Computed values

crystal & space group & method & calculated lowest direct bandgap [eV] \\
\hline
rhombohedral RaBaF$_4$ & R-3m, no. 166 & HSE06 hybrid DFT & 8.37 \\